Crystal	Case	Method	Remark	Result
aqueous-phase Si–H scission by H2F3⁻ in the SiH(SiH3)2-H cluster model of Si	3 extra explicit H2O, [etchant] = 1 M, associative pathway	DLPNO-CCSD(T)/CBS//B3LYP-D4 plus ωB97M-V/SMD solvation	this method missed its lab check; the change with temperature is unreliable	log10 of the Eyring rate per bond in s⁻¹ (80 °C, 1 mol/L of etchant) -2.6
aqueous wet-etch step in which water breaks the Ge-H bond of the germanium model cluster Ge(GeH3)2(OH)-H	direct pathway with no adduct intermediate, in pure water, 3 extra water molecules treated explicitly	r2SCAN-D4/SMD//B3LYP-D4	this method missed its lab check; the change with temperature is unreliable; ωB97M-V's barriers for Ge and SiGe are far above those from measured etch rates	log10 of the Eyring rate per bond in s⁻¹ (80 °C, in pure water) -8.4; log10 of the Eyring rate per bond in s⁻¹ (160 °C, in pure water) -6.1
Si–O bond cleavage in Si(OH)3-OZr(OH)3 (zirconium silicate cluster model) by HF2⁻ in aqueous solution	3 extra explicit H2O, [etchant] = 1 M, associative pathway	ωB97M-V/C-PCM//B3LYP-D4	this method missed its lab check; the change with temperature is unreliable; the metal has fewer neighbors than in many solids, so may react far more easily than its film; the metal may hold too few waters; forms with a further bridge, which can be much lower, were left out	log10 of the Eyring rate per bond in s⁻¹ (80 °C, 1 mol/L of etchant) 6.3
the aqueous cleavage of the Si-Sn bond of Si(OH)3-SnH3 (a cluster model of SiGeSn) by HF2⁻	3 further explicit waters, etchant at 1 mol/L, associative path	r2SCAN-D4/SMD//B3LYP-D4	this method missed its lab check; the change with temperature is unreliable	log10 of the Eyring rate per bond in s⁻¹ (80 °C, 1 mol/L of etchant) 5.9